First-principles data

We ran LDA on CoHf2Zr (Cmc2_1, #36) and found that its electronic density of states near the Fermi level (within about 0.4 eV) is 1.185 states/eV per atom. When Nb2Ru3Ti (10-10) (P-3m1, #164) (t_film = 11.4 Å) is calculated with GGA-PBEsol, the work function is 4.0 eV. We ran GGA-PBEsol on Co5Ge3 (10-11) (P6_3/mcm, #193) (t_film = 7.4 Å) and found that its electronic density of states near the Fermi level (within about 0.2 eV) is 1.112 states/eV per atom, its spin polarisation near the Fermi level is -45.32 % and its max. atomic spin moment ms is 1.396 Bohr magnetons. When Pb2Pt (100) (I4/mcm, #140) (t_film = 7.0 Å) is calculated with GGA-PBEsol, the γ_surf is 0.5 J/m². When the neutral oxygen self-interstitial (O_i) in Ba4Nb3O12Sc (Im-3m, #229) (pure-element reservoirs, 40-atom supercell) is calculated with r²SCAN, the formation energy is -1.2 eV. When a neutral hafnium-site vacancy (V_Hf) (site 3 of 3) in C7Hf3Nb3Ta (Cm, #8) (42 atoms/cell) is calculated with r2SCAN+SOC, the electronic density of states near the Fermi level (within about 0.4 eV) is 0.243 states/eV per atom. When iron at the palladium position (Fe_Pd) (13-fold site) in Pd6Sn2Te (P-62m, #189) (1 of 18 replaced) is calculated with r²SCAN, the a is 7.449 angstrom, the unit-cell parameter c is 3.231 angstrom, the average nearest-neighbor distance at the 13-coordinate dopant site is 2.954 angstrom and the change in average atomic volume is -0.148 %. When the (10-11) surface of IrCo (P-3m1) (4.4 Å film) is calculated with HSE06, the calculated bandgap energy is 0.0 eV. We ran SevenNet-0 (machine-learned potential) on Ge5Hf10Mo (C2/m, #12) (two dopants in close proximity) and found that its pair interaction energy E_int (negative values indicate attraction) is -0.046 eV. When nitrogen at the oxygen position (N_O) in ScOF (scandium oxyfluoride) (Pnma, #62) (1 of 16 replaced) is calculated with r²SCAN, the net μ_spin per cell is 1 Bohr magnetons and the max. atomic spin moment ms is 0.739 Bohr magnetons. When molybdenum at the titanium position (Mo_Ti) in TiS2 (titanium disulfide) (I4_1/amd, #141) (1 of 8 replaced) is calculated with MACE-MPA-0 (machine-learned potential), the substitutional energy is 2.3 eV. When Ru substituting for Fe in MnFe2Si (Fm-3m) (1 in 16) is calculated with GGA-PBEsol, the a is 5.543 angstrom, the average nearest-neighbor distance at the 8-coordinate dopant site is 2.455 angstrom and the change in average atomic volume is 1.289 %. When InZnZr4 (C2/m, #12) is calculated with GGA-PBEsol, the electronic density of states near the Fermi level (within about 0.2 eV) is 0.913 states/eV per atom. When Al substituting for Fe (site 1 of 2) in α-FeMoO4 (C2/m) (1 in 4) is calculated with HSE06 (remark: doubtful: the cell isn't fully relaxed), the electronic density of states near the Fermi level (within about 0.4 eV) is 0.010 states/eV per atom, the net μ_spin per cell is 11 Bohr magnetons and the max. atomic spin moment ms is 3.553 Bohr magnetons. We ran LDA on ordered Ni2Sn0.5Si0.5O4 (F-43m, #216) (remark: doubtful: it includes the strain energy of another functional's geometry) and found that its formation energy per atom is -1.4 eV atom⁻¹. We ran DSH on nickel at the tungsten position (Ni_W) in 2H-tungsten ditelluride (1 of 8 replaced) (remark: doubtful: the moment doesn't fit the electron count, so bands are partly filled on this k-mesh) and found that its net μ_spin per cell is 1 Bohr magnetons and its max. atomic spin moment ms is 1.077 Bohr magnetons. When ordered Hf0.25Zr0.25Ti1.5Ge (Amm2, #38) is calculated with GGA-PBEsol (remark: doubtful: it relaxed to a cell whose proportions differ from the given one's by over 8%), the formation energy per atom is -0.7 eV atom⁻¹. We ran MACE-MPA-0+D3(BJ) (machine-learned potential) on a neutral Te-on-I antisite in HfTeHI (R3m) (28-atom cell, from the pure elements) and found that its formation energy is 0.9 eV. When a (10-10) film of Sr2Ag6Sn (about 10 Å thick (on the ordered crystal's own axes), with Cu for the outermost Ag) is calculated with GGA-PBEsol, the work function is 3.0 eV. When Cl3CoK (10-10) (P6_3/mmc, #194) (t_film = 17.7 Å) is calculated with HSE06, the max. atomic spin moment ms is 2.711 Bohr magnetons. When In3PSb2 (11-20) (P-3m1, #164) (t_film = 4.0 Å) is calculated with r²SCAN, the electronic density of states near the Fermi level (within about 0.2 eV) is 0.075 states/eV per atom. We ran HSE06 on strontium at the yttrium position (Sr_Y) in CFeY (P4_2/mmc, #131) (1 of 8 replaced) (remark: doubtful) and found that its substitutional energy is 2.1 eV. When a neutral titanium-site vacancy (v_Ti) (14-fold site) in Ti2V5W5 (P3m1, #156) (36 atoms/cell) is calculated with r2SCAN-L, the electronic density of states near the Fermi level (within about 0.4 eV) is 1.202 states/eV per atom. We ran TASK on the neutral yttrium self-interstitial (Y_i) in S2SbTe3Y6 (C2/m, #12) (36 atoms/cell) and found that its electronic density of states near the Fermi level (within about 0.4 eV) is 0.383 states/eV per atom.